Ni5GeSi [P4/mmm] was studied in r2SCAN, where its formation energy from the elements equals -0.32 eV/atom.
Within MS0, rhombohedral Mo2VTi2 [R-3m] (remark: doubtful: it includes the strain energy of another functional's geometry) is found to have a formation energy from the elements of -0.07 eV/atom.
Within PBEsol, orthorhombic CuSn [Cmcm] is found to have a formation energy from the elements of -0.01 eV/atom.
Within r2SCAN, tetragonal Pb2MgS2Se [I4/mmm] is found to have a formation energy from the elements of -0.92 eV/atom.
tetragonal ScYSi [P4/nmm] was studied in LDA, where its formation energy from the elements equals -0.70 eV/atom.
hexagonal GaNiBa [P-6m2] was studied in r2SCAN, where its formation energy from the elements equals -0.23 eV/atom.
Within LDA, CdSn2As2 [R-3m] is found to have a formation energy from the elements of -0.04 eV/atom.
tetragonal Co2Ba2OSe2F2 [I4/mmm] was studied in HSE06, where its formation energy from the elements equals -2.32 eV/atom.
In2Al2N3As [P-4m2] was studied in PBEsol, where its formation energy from the elements equals -0.54 eV/atom.
Within r2SCAN+rVV10, orthorhombic YHS2 [Pmn21] is found to have a formation energy from the elements of -1.61 eV/atom.
Within r2SCAN+SOC, trigonal AlLiRbCsH6 [P3m1] is found to have a formation energy from the elements of -0.37 eV/atom.
MgScCu2Ag2 [Imm2] was studied in PET-OMat-S (machine-learned potential), where its formation energy from the elements equals -0.15 eV/atom.